Simulation summary

Task: estimate the DFT (r2SCAN) result for perovskite BiSrO₃.
Answer: median energy of optical excitations 4.171 eV

Q: What does DFT (r2SCAN) give for monoclinic Nb₂Mg₃O₈ (C2/m) (ε = -3% along [100], all other strain components zero)?
A: The median energy of optical excitations is 8.822 eV, the strain energy is 8.522 meV per atom and the σ (uniaxial, tension positive) is -7.385 GPa.

Task: estimate the DFT (r2SCAN) result for trigonal Zn₈S₅Se₂Te (P3m1) (under biaxial strain of +1.5% in the (0001) plane, other dimensions fixed).
Answer: median energy of optical excitations 6.071 eV, strain energy 4.487 meV per atom and mean in-plane stress σ_∥ (positive = tensile) 2.314 GPa

Q: What does DFT (r2SCAN) give for InAlW2O8 (P-3m1)?
A: The median energy of optical excitations is 7.610 eV.

Q: What does DFT (PBEsol) give for monoclinic SrBaSb₂O₆ (Cm) (at the lattice parameters of BaSrBi₂O₆)?
A: The median energy of optical excitations is 4.999 eV.

Q: What does LAK give for orthorhombic N (Immm) (at 4.5 GPa)?
A: The median energy of optical excitations is 11.49 eV.

Task: estimate the SCAN+rVV10 result for tetragonal BiPbSe₂F (P4/nmm).
Answer: median energy of optical excitations 1.983 eV

Q: What does r2SCAN+D3(BJ) give for tetragonal CO₂ (P4₂/mnm) (at 2 GPa)?
A: The median energy of optical excitations is 9.971 eV.